Mo3S3Se2Te in P3m1, #156, neutral S vacancy (V_S) (site 2 of 3), relative to the pure elements, supercell of 36 atoms by rVV10 => ΔEf 3.31 eV
TiTa2Fe3 in P4/mmm, #123, neutral Ti vacancy (V_Ti), relative to the pure elements, supercell of 24 atoms by DFT (PBEsol) => ΔEf 3.34 eV
Rh2AgGa2 in P4/mbm, neutral Ag vacancy, 30-atom cell, from the pure elements by DFT (r2SCAN) => ΔEf 0.34 eV
La8SbP3Te4 in R-3m, #166, neutral Sb-on-Te antisite defect (Sb_Te) (site 2 of 2), relative to the pure elements, supercell of 32 atoms by DFT (r2SCAN) => ΔEf 0.93 eV
Cd5Zn3S7Se in P3m1, #156, neutral S vacancy (V_S) (site 6 of 7), relative to the pure elements, supercell of 48 atoms by r2SCAN+D4 (remark: doubtful: it includes the strain energy of another functional's geometry) => ΔEf 2.97 eV
Cs2InF5 in P4/mmm, #123, neutral In vacancy (V_In), relative to the pure elements, supercell of 32 atoms by DFT-LDA (remark: doubtful: it includes the strain energy of another functional's geometry) => ΔEf 14.05 eV
Cs2LiCoC6N6 in Fm-3m, #225, neutral Cs vacancy (V_Cs), relative to the pure elements, supercell of 32 atoms by hybrid DFT (HSE06) (remark: doubtful: it includes the strain energy of another functional's geometry) => ΔEf 6.25 eV
Eu2PI in R-3m, #166, neutral Eu vacancy (V_Eu), relative to the pure elements, supercell of 28 atoms by MACE-MPA-0 (machine-learned potential) => ΔEf 2.77 eV
Zn4SSe3 in I-42m, #121, neutral Se vacancy (V_Se) (site 1 of 2), relative to the pure elements, supercell of 32 atoms by N12 (remark: doubtful: it includes the strain energy of another functional's geometry) => ΔEf 3.57 eV
Zr2Ir in I4/mcm, #140, neutral Ir interstitial (Ir_i), Zr-rich case, periodic cell with 24 atoms by DFT (r2SCAN) => ΔEf 2.26 eV
Sc3BC3 in P4/mmm, neutral B vacancy, 28-atom cell, from the pure elements by DFT (PBEsol) => ΔEf 1.86 eV
Zr8Ga4CN3 in P-3m1, neutral N vacancy (site 2 of 2), 48-atom cell, from the pure elements by DFT-LDA (remark: doubtful: it includes the strain energy of another functional's geometry) => ΔEf 5.44 eV
Zn3PBrI2 in Pm, #6, neutral I vacancy (V_I) (2-fold site), relative to the pure elements, supercell of 28 atoms by hybrid DFT (HSE06) => ΔEf 2.90 eV
Zn3Ga2Se6 in R3, neutral Zn vacancy, 44-atom cell, from the pure elements by DFT (r2SCAN) => ΔEf 2.98 eV
SnGe3 in P3m1, #156, neutral Sn-on-Ge antisite defect (Sn_Ge) (site 2 of 6), Sn-rich case, periodic cell with 32 atoms by DFT (PBEsol) => ΔEf 0.19 eV
MgZn3S3Te in P3m1, #156, neutral Te vacancy (V_Te) (next to 4 Zn), relative to the pure elements, supercell of 48 atoms by hybrid DFT (HSE06) (remark: doubtful: it includes the strain energy of another functional's geometry) => ΔEf 2.16 eV
Zr3Co2In3 in P31m, #157, neutral Zr-on-Co antisite defect (Zr_Co), relative to the pure elements, supercell of 24 atoms by DFT (r2SCAN) => ΔEf 2.35 eV
LaCu4In in F-43m, #216, neutral La-on-Cu antisite defect (La_Cu), relative to the pure elements, supercell of 24 atoms by DFT (r2SCAN) => ΔEf 2.47 eV
KNaTiF6 in P312, #149, neutral Cu interstitial defect (Cu_i), relative to the pure elements, supercell of 27 atoms by hybrid DFT (HSE06) (remark: doubtful: it includes the strain energy of another functional's geometry) => ΔEf 2.68 eV
AuSb2F12 in P-1, #2, neutral H interstitial defect (H_i), relative to the pure elements, supercell of 30 atoms by DFT-LDA (remark: doubtful: it includes the strain energy of another functional's geometry) => ΔEf -2.04 eV
Cd3STe2 in P3m1, #156, neutral Cd vacancy (V_Cd) (site 5 of 6), relative to the pure elements, supercell of 48 atoms by DFT (r2SCAN) (remark: doubtful) => ΔEf 2.76 eV
RhPd3Ge4 in Pm, #6, neutral Rh-on-Ge antisite defect (Rh_Ge) (site 1 of 4), relative to the pure elements, supercell of 32 atoms by SevenNet-l3i5 (machine-learned potential) => ΔEf 1.40 eV
TiCoAl4 in Amm2, #38, neutral Al-on-Co antisite defect (Al_Co), relative to the pure elements, supercell of 36 atoms by PET-OMat-S (machine-learned potential) => ΔEf 0.86 eV
B8PAs6Sb in Cm, #8, neutral As vacancy (V_As) (site 4 of 6), relative to the pure elements, supercell of 32 atoms by PET-OMat-S (machine-learned potential) => ΔEf 5.41 eV
La12Y3In in P4/mmm, neutral La-on-Y antisite (site 1 of 2), 32-atom cell, from the pure elements by hybrid DFT (HSE06) (remark: doubtful: it includes the strain energy of another functional's geometry) => ΔEf -0.02 eV
GaF3 in R-3c, #167, neutral F vacancy (V_F), F-rich case, periodic cell with 32 atoms by DFT (PBEsol) => ΔEf 5.39 eV
BaMg7Al5 in Cm, #8, neutral Al interstitial (Al_i), relative to the pure elements, supercell of 26 atoms by DFT (r2SCAN) => ΔEf 1.37 eV
Cu2Te in C2/m, #12, neutral Cu vacancy (V_Cu) (11-fold site), Te-rich case, periodic cell with 24 atoms by r2SCAN+D3(BJ)+SOC (remark: doubtful: it includes the strain energy of another functional's geometry) => ΔEf 0.13 eV
Hf3WAl8 in Cm, #8, neutral Hf-on-Al antisite defect (Hf_Al) (site 1 of 4), relative to the pure elements, supercell of 36 atoms by DFT (PBEsol) => ΔEf 1.12 eV
Zr2Pd3Te10 in P-1, neutral Zr vacancy, 30-atom cell, from the pure elements by rVV10 => ΔEf 3.20 eV
Ca2AgIn in Fm-3m, neutral Ag-on-In antisite, 32-atom cell, from the pure elements by DFT (PBEsol) => ΔEf 0.32 eV
YSeF in P4/nmm, neutral Y vacancy, 24-atom cell, from the pure elements by DFT (r2SCAN) => ΔEf 8.54 eV